Computed values

[CCSD(T)//ωB97X-D3(BJ)] reaction AlCl₂(OH)(g) + e⁻ → AlCl₂⁺(g) + OH(g) + 2e⁻ (remark: not checked against measurements): thermochemical threshold Eth(0 K) = 13.30 eV